DFT results

r2SCAN+rVV10 predicts that the ligand transfer F* + Al(NMe2)3 → NMe2* + AlF(NMe2)2, which hands NMe2 to a top La atom (originally bonded to 9 F) on LaF<sub>3</sub>(0001) slab (1.33 nm² slab cell) has a ZPE correction to the adsorption energy before reaction of -0.01 eV and a reaction ZPE change, ΔZPE_rxn (separated products minus separated reactants) of -0.01 eV.
r2SCAN+rVV10 predicts that the etch step *Ga + *PH2 + HBr(g) → *Ga-Br + PH3(g) (HBr turning PH2 into PH3; once the site has reacted with 2 HBr) on clean GaP(110) (1.25 nm² slab cell) has a ZPE correction to the adsorption energy before reaction of 0.03 eV and a reaction ZPE change, ΔZPE_rxn (separated products minus separated reactants) of 0.00 eV.
r2SCAN+rVV10 gives the reaction N2H4(g) + Cl* → N2H3* + HCl(g) (exchange with a surface group; the molecule's H atom bonds to the surface group's Cl atom, and the rest of the molecule stays on the surface) at a surface Ga atom on otherwise bare GaN(10-10) (neighbouring N capped by H, 1.32 nm² simulation cell) a ZPE correction to the adsorption energy of the unreacted adsorbed state of 0.08 eV and a difference in zero-point energy between the separated products and the separated reactants (products minus reactants) of -0.09 eV.
r2SCAN+rVV10 predicts that the reaction Zn(C2H5)2(g) → ZnC2H5* + C2H5* (dissociative adsorption; ZnC2H5 goes to the N atom and C2H5 to the In atom) at two bonded surface atoms (bare In and bare N) on clean InN(10-10) (1.61 nm² cell) has a ZPE correction to the adsorption energy of the unreacted adsorbed state of -0.04 eV and a change in the product's energy relative to the separated reactants on including ZPE of 0.03 eV.
r2SCAN+rVV10 predicts that the reaction O-Mg(C5H5)* + H2O → O-Mg(OH)* + CpH (co-reactant's ligand exchange; following O-H* + MgCp2 → O-Mg(C5H5)* + CpH; the grafted Mg is bonded to two O and one OH of the surface) on hydroxylated monoclinic HfO<sub>2</sub>(-111), with 2.3 terminal OH and 2.3 bridging OH per nm² (A<sub>cell</sub> = 1.31 nm²) has a ZPE correction to the pre-reaction adsorption energy of 0.12 eV and a ΔZPVE from isolated reactants to isolated products of 0.08 eV.
r2SCAN+rVV10 predicts that the etch step (*Si)SiBr3 + HBr(g) → *SiH + SiBr4(g) (HBr breaking the last Si-Si back bond) on Si(111):H (1 H per top Si) (A<sub>cell</sub> = 1.15 nm²) has a zero-point energy correction to the adsorption energy prior to reaction of 0.02 eV and a zero-point correction ΔE<sub>ZPE</sub> to the energy of reaction from isolated reactants to isolated products of 0.06 eV.
r2SCAN+rVV10 gives the reaction O-H* + Si2Cl6 → O-Si(SiCl3)Cl2* + HCl (first ligand exchange; SiCl3 = trichlorosilyl) on hydroxylated hexagonal La2O3(0001), with 10.0 OH per nm² (1.20 nm² cell) a ZPE correction to the adsorption energy of the unreacted adsorbed state of 0.06 eV and a difference in zero-point energy between the separated products and the separated reactants (products minus reactants) of -0.12 eV.
r2SCAN+rVV10 gives the reaction SiCl2(g) → SiCl2* (addition to dangling bonds; one Si atom bonds to the bare site) at a bare Si atom on otherwise H-covered 3C-SiC(001)-2×1 (a neighbouring Si bears H, 1.52 nm² cell) a ZPE correction to the adsorption energy of the unreacted adsorbed state of 0.02 eV and a change in the product's energy relative to the separated reactants on including ZPE of 0.05 eV.